In5LiS4Se4 (P-42m)
functional: GGA-PBEsol
density: 4.696 g/cm³
mean distance to the nearest neighbour: 2.495 Å
lattice constant a: 5.633 Å
lattice constant c: 11.43 Å
mean distance from the Li site to its 4 nearest neighbours: 2.438 Å

AlB5N3P3 (Cm)
functional: r2SCAN meta-GGA
density: 3.181 g/cm³
mean distance to the nearest neighbour: 1.701 Å
lattice constant a: 11.23 Å
lattice constant b: 2.865 Å
lattice constant c: 7.303 Å
β of the conventional cell: 106.3 °

AsC2InV4 (P-6m2)
functional: r2SCAN meta-GGA
density: 6.924 g/cm³
mean distance to the nearest neighbour: 2.210 Å
lattice constant a: 3.056 Å
lattice constant c: 12.38 Å
mean distance from the In site to its 12 nearest neighbours: 2.985 Å

Tl2GeI4 (I4/mmm)
functional: GGA-PBEsol
density: 5.949 g/cm³
mean distance to the nearest neighbour: 2.995 Å
lattice constant a: 5.696 Å
lattice constant c: 17.02 Å
mean distance from the Tl site to its 9 nearest neighbours: 3.803 Å

CuGa4La2Pd3 (P-4m2)
functional: r2SCAN meta-GGA
density: 8.053 g/cm³
mean distance to the nearest neighbour: 2.673 Å
lattice constant a: 4.406 Å
lattice constant c: 9.979 Å
mean distance from the Ga site to its first shell of neighbours: 2.528 Å

CdTe (cadmium telluride) (R3m)
functional: HSE06 hybrid DFT
density: 5.636 g/cm³
mean distance to the nearest neighbour: 2.841 Å
lattice constant a: 4.638 Å
lattice constant c: 34.16 Å
mean distance from the Cd site to its 4 nearest neighbours: 2.842 Å
experimental value: CdTe (F-43m): density = 5.86 g/cm³ (300 K)

NaVBr6 (F-43m)
functional: HSE06 hybrid DFT
density: 3.424 g/cm³
mean distance to the nearest neighbour: 2.566 Å
lattice constant a: 10.24 Å
mean distance from the Na site to its 12 nearest neighbours: 3.623 Å

Li2Se3Si (Cc)
functional: GGA-PBEsol
density: 3.434 g/cm³
mean distance to the nearest neighbour: 2.337 Å
lattice constant a: 6.733 Å
lattice constant b: 12.54 Å
lattice constant c: 6.538 Å
β of the conventional cell: 102.3 °

Ag2AuCu5 (Imma)
functional: r2SCAN meta-GGA
density: 11.03 g/cm³
mean distance to the nearest neighbour: 2.640 Å
lattice constant a: 7.511 Å
lattice constant b: 7.613 Å
lattice constant c: 7.696 Å

Al2LiNaSe4 (Pmm2)
functional: HSE06 hybrid DFT
density: 3.349 g/cm³
mean distance to the nearest neighbour: 2.474 Å

In2Al2NAs3 (Cmmm)
functional: r2SCAN meta-GGA
density: 5.899 g/cm³
mean distance to the nearest neighbour: 2.498 Å
lattice constant a: 7.645 Å
lattice constant b: 10.30 Å
lattice constant c: 3.734 Å
mean distance from the N site to its 6 nearest neighbours: 2.464 Å

Hf2W7 (P-3m1)
functional: r2SCAN meta-GGA
density: 18.09 g/cm³
mean distance to the nearest neighbour: 2.725 Å
lattice constant a: 4.563 Å
lattice constant c: 8.366 Å
mean distance from the Hf site to its 8 nearest neighbours: 2.808 Å

Cd2O4Ti (P4_322)
functional: r2SCAN meta-GGA
density: 6.077 g/cm³
mean distance to the nearest neighbour: 2.034 Å
lattice constant a: 6.482 Å
lattice constant c: 8.757 Å
mean distance from the Cd site to its first shell of neighbours: 2.271 Å

Zr5Se4 (I4/m)
functional: r2SCAN meta-GGA
density: 6.404 g/cm³
mean distance to the nearest neighbour: 2.775 Å
lattice constant a: 10.46 Å
lattice constant c: 3.661 Å
mean distance from the Zr site to its first shell of neighbours: 2.969 Å

C4I4S3 (P-1)
functional: rVV10
density: 3.746 g/cm³
mean distance to the nearest neighbour: 1.823 Å
lattice constant a: 7.897 Å
lattice constant b: 8.584 Å
lattice constant c: 9.434 Å
mean distance from the I site to its first shell of neighbours: 2.317 Å

Sr2ZnO2Cl2 (C2/m)
functional: r2SCAN+rVV10
density: 4.064 g/cm³
mean distance to the nearest neighbour: 2.320 Å
lattice constant a: 11.38 Å
lattice constant b: 3.903 Å
lattice constant c: 7.419 Å
β of the conventional cell: 121.6 °

TlRbSn2O3 (R-3m)
functional: HSE06 hybrid DFT
density: 5.924 g/cm³
mean distance to the nearest neighbour: 2.335 Å
lattice constant a: 6.085 Å
lattice constant c: 15.09 Å
mean distance from the Tl site to its 6 nearest neighbours: 3.067 Å

WNi2Si2 (I4/mmm)
functional: r2SCAN meta-GGA
density: 9.693 g/cm³
mean distance to the nearest neighbour: 2.325 Å
lattice constant a: 3.451 Å
lattice constant c: 10.28 Å
mean distance from the W site to its 16 nearest neighbours: 2.898 Å

IrGa2 (Fm-3m)
functional: r2SCAN meta-GGA
density: 10.84 g/cm³
mean distance to the nearest neighbour: 2.546 Å
lattice constant a: 5.879 Å
mean distance from the Ga site to its 4 nearest neighbours: 2.546 Å

CuPd5 (R32)
functional: r2SCAN meta-GGA
density: 11.33 g/cm³
mean distance to the nearest neighbour: 2.721 Å
lattice constant a: 4.721 Å
lattice constant c: 13.57 Å
mean distance from the Cu site to its 12 nearest neighbours: 2.739 Å

Sb2Ta3 (R-3m)
functional: r2SCAN meta-GGA
density: 12.34 g/cm³
mean distance to the nearest neighbour: 2.865 Å
lattice constant a: 5.831 Å
lattice constant c: 21.56 Å
mean distance from the Ta site to its 11 nearest neighbours: 2.932 Å

H2SSr2 (I4/mmm)
functional: r2SCAN meta-GGA
density: 3.658 g/cm³
mean distance to the nearest neighbour: 2.589 Å
lattice constant a: 3.857 Å
lattice constant c: 12.78 Å
mean distance from the Sr site to its 4 nearest neighbours: 2.430 Å

S2SnZn (P3m1)
functional: rev-vdW-DF2
density: 4.343 g/cm³
mean distance to the nearest neighbour: 2.461 Å
lattice constant a: 3.823 Å
lattice constant c: 15.00 Å
mean distance from the S site to its 3 nearest neighbours: 2.461 Å

CaCdMo2O8 (I-4)
functional: r2SCAN meta-GGA
density: 5.128 g/cm³
mean distance to the nearest neighbour: 1.889 Å
lattice constant a: 5.206 Å
lattice constant c: 11.29 Å
mean distance from the Cd site to its 8 nearest neighbours: 2.428 Å

NbTaCr2C4 (R-3m)
functional: GGA-PBEsol
density: 9.064 g/cm³
mean distance to the nearest neighbour: 2.111 Å
lattice constant a: 3.073 Å
lattice constant c: 28.63 Å
mean distance from the Nb site to its 6 nearest neighbours: 2.196 Å

Bi3O7Pb (C222_1)
functional: r2SCAN meta-GGA
density: 9.331 g/cm³
mean distance to the nearest neighbour: 2.214 Å
lattice constant a: 7.912 Å
lattice constant b: 10.90 Å
lattice constant c: 7.812 Å
mean distance from the Pb site to its 6 nearest neighbours: 2.169 Å

Ge2S3Sn (Pmmn)
functional: r2SCAN meta-GGA
density: 4.229 g/cm³
mean distance to the nearest neighbour: 2.430 Å
lattice constant a: 3.943 Å
lattice constant b: 11.83 Å
lattice constant c: 6.064 Å
mean distance from the Ge site to its 6 nearest neighbours: 2.840 Å

Hg3S2Te (Cc), ordered, space group Cc
functional: r2SCAN meta-GGA
density: 7.566 g/cm³
mean distance to the nearest neighbour: 2.610 Å
lattice constant a: 7.517 Å
lattice constant b: 13.07 Å
lattice constant c: 7.513 Å
β of the conventional cell: 109.3 °

CuMoZr6 (Pmmm)
functional: r2SCAN meta-GGA
density: 7.129 g/cm³
mean distance to the nearest neighbour: 2.924 Å
lattice constant a: 3.350 Å
lattice constant b: 6.532 Å
lattice constant c: 7.524 Å
mean distance from the Zr site to its first shell of neighbours: 3.180 Å

AlCo2Mn (Fm-3m), +0.75% biaxial strain parallel to (001)
functional: GGA-PBEsol
density: 7.412 g/cm³
mean distance to the nearest neighbour: 2.441 Å
shortest distance from Al to its first shell of neighbours: 2.441 Å
longest distance from Al to its first shell of neighbours: 2.441 Å
strain normal to the (001) plane: -0.839 %

BaPbAl4Se4Te4 (C222)
functional: r2SCAN meta-GGA
density: 4.807 g/cm³
mean distance to the nearest neighbour: 2.606 Å
lattice constant a: 6.515 Å
lattice constant b: 11.76 Å
lattice constant c: 11.53 Å
mean distance from the Pb site to its 8 nearest neighbours: 3.408 Å

P5TiY4 (I4/m)
functional: r2SCAN meta-GGA
density: 4.358 g/cm³
mean distance to the nearest neighbour: 2.681 Å
lattice constant a: 8.738 Å
lattice constant c: 5.573 Å
mean distance from the Ti site to its 6 nearest neighbours: 2.671 Å